{"compound": "TaNbP2", "space_group": "Pc", "method": "GGA-PBEsol", "remark": "doubtful: it includes the strain energy of another functional's geometry", "excess enthalpy over a mechanical mixture of I41md NbP and I41md TaP [meV/atom]": -1.551}
{"compound": "TaTi3Si4", "space_group": "Pmmm", "system": "V_Si^× (site 2 of 2), 32-atom cell, μ_i = μ_i(pure element)", "method": "PET-OMat-S (machine-learned potential)", "ΔE_f [eV]": 1.95}
{"compound": "CsCaBr3(10-10) surface", "space_group": "P63/mmc", "system": "film 13.4 angstroms in thickness", "method": "LDA", "valence band maximum below the vacuum level [eV]": 6.34}
{"compound": "LuSc5Ta2O14", "space_group": "C2", "method": "GGA-PBEsol", "E_f [eV atom⁻¹]": -3.39}
{"compound": "Ti3MnO8", "space_group": "P63mc", "system": "Mn_Ti^×, 24-atom simulation cell", "method": "LDA+U", "total spin moment per cell [Bohr magnetons]": 9.001, "largest local magnetic moment (spin contribution) [Bohr magnetons]": 3.179}
{"compound": "SnSeS", "space_group": "P1", "system": "two-dimensional (2D) nanosheet, thickness of 2 layers", "method": "HSE06@PBE", "theoretical lowest direct bandgap [eV]": 1.773}
{"compound": "MnTe", "space_group": "P-3m1", "system": "V_Te^×, Mn-rich limit, 36-atom supercell", "method": "GGA-PBEsol", "ΔE_f [eV]": 2.12}
{"compound": "LiAlTe2", "space_group": "I-42d", "method": "GGA-PBEsol", "theoretical bandgap [eV]": 2.24}
{"compound": "NaBi", "space_group": "P4/mmm", "method": "GGA-PBE", "electronic density of states near the Fermi level (within about 0.2 eV) [states/eV per atom]": 0.403}
{"compound": "MnAlO3", "space_group": "P-1", "system": "Sn_Mn, site fraction 1/6", "method": "r²SCAN", "total spin moment per cell [Bohr magnetons]": 5, "largest local magnetic moment (spin contribution) [Bohr magnetons]": 3.929}
{"compound": "antifluorite Na2Se(110) surface", "system": "film 9.7 angstroms in thickness", "method": "MS2", "E_vac − E_CBM [eV]": 2.22}
{"compound": "Sn4S4TeSe3", "system": "two-dimensional (2D) nanosheet", "method": "GGA-PBEsol", "remark": "doubtful: the cell and its end members may not have kept one structure", "enthalpy of mixing from the two-dimensional end members SnSSe and SnSTe of the same structure type [meV/atom]": 2.340}
{"compound": "2H-CdI2", "space_group": "P-3m1", "system": "two-dimensional (2D) nanosheet, 1 monolayer", "method": "HSE06@PBE", "valence band maximum below the vacuum level [eV]": 6.86}
{"compound": "CsRbSnI6", "space_group": "F-43m", "method": "GGA-PBEsol", "remark": "doubtful", "arithmetic mean of the Voigt and Reuss shear moduli [GPa]": 3.02, "Young's modulus E in the Hill approximation [GPa]": 8.34, "Poisson's ratio ν_H in the Hill approximation": 0.382}
{"compound": "Si5C3", "space_group": "Cm", "method": "PET-MAD-S 1.6 (machine-learned potential)", "mean atomic volume [Å³ per atom]": 12.5}
{"compound": "HgCdZn2S4", "space_group": "P3m1", "system": "Ga_Zn (site 2 of 2), site fraction 1/8", "method": "PBE+D3(BJ)", "remark": "doubtful: it includes the strain energy of another functional's geometry", "substitution energy [eV]": 1.02}
{"compound": "Ga4AlAs5", "space_group": "I-4", "method": "PET-OMat-S+D3(BJ) (machine-learned potential)", "mean atomic volume [Å³ per atom]": 22.9}
{"compound": "FeB-type TiSi(010) surface", "space_group": "Pnma", "system": "film 3.6 angstroms in thickness", "method": "GGA-PBE", "electron work function [eV]": 4.25}
{"compound": "Ba2SnTiO6", "space_group": "P4mm", "method": "GGA-PBE", "static dielectric constant κ": 30.0}
{"compound": "Ca2BiNbO6", "space_group": "Amm2", "system": "Sr_Ca, site fraction 1/8", "method": "PET-OMat-S (machine-learned potential)", "substitution energy [eV]": 0.02}
{"compound": "Cd2HgZnS4", "space_group": "P3m1", "system": "V_S^× (next to 1 Cd and 3 Hg), 32-atom cell, μ_i = μ_i(pure element)", "method": "GGA-PBEsol", "ΔE_f [eV]": 1.68}
{"compound": "TiSnSe4", "space_group": "P2/m", "method": "LDA (VWN)", "electronic density of states near the Fermi level (within about 0.2 eV) [states/eV per atom]": 0.310}
{"compound": "GeSb2Se2Te2", "space_group": "R3m", "system": "neutral H interstitial, 28-atom cell, from the pure elements", "method": "vdW-DF-cx", "remark": "doubtful: it includes the strain energy of another functional's geometry", "ΔE_f [eV]": 0.66}
{"compound": "HfSTe", "space_group": "P3m1", "system": "two-dimensional (2D) nanosheet, thickness of 4 layers", "method": "PBE+D3(BJ)", "remark": "doubtful", "electron work function [eV]": 4.83}
{"compound": "PdAu", "space_group": "P-6m2", "method": "PET-OMat-S (machine-learned potential)", "E_f [eV atom⁻¹]": -0.06}
{"compound": "Bi4Sb4Se7STe4", "system": "two-dimensional (2D) nanosheet", "method": "GGA-PBE", "remark": "doubtful", "E_vac − E_CBM [eV]": 4.63}
{"compound": "alpha-SnO", "system": "two-dimensional (2D) nanosheet, thickness of 5 layers", "method": "PBE+D3(BJ)", "E_vac − E_CBM [eV]": 3.99, "experimental value": "SnO (P4/nmm): electron affinity 3.8 eV (printed film about 4 nm thick, UPS)"}
{"compound": "InH2F", "space_group": "P4/mmm", "system": "O_F, site fraction 1/8", "method": "SevenNet-l3i5 (machine-learned potential)", "substitution energy [eV]": 3.64}
{"compound": "MoCrC2", "space_group": "P-3m1", "system": "(10-10) surface, 9.7 Å film", "method": "GGA-PBEsol", "remark": "doubtful", "average nearest-neighbour interatomic distance [Å]": 2.025, "separation of the film's two opposite outermost atomic planes [Å]": 8.343, "min. internuclear distance [Å]": 1.939}
{"compound": "M-type LuTaO4", "space_group": "C2/c", "system": "(010) surface, 16.3 Å film", "method": "HSE06@PBE", "valence band maximum below the vacuum level [eV]": 8.46}
{"compound": "YIrC2(110) surface", "space_group": "Amm2", "system": "film 8.5 angstroms in thickness", "method": "GGA-PBE", "E_vac − E_CBM [eV]": 3.38}
{"compound": "TlCuZrN2", "space_group": "P-4m2", "system": "Zr_i^×, 40-atom cell, μ_i = μ_i(pure element)", "method": "PET-OMat-S (machine-learned potential)", "ΔE_f [eV]": -1.17}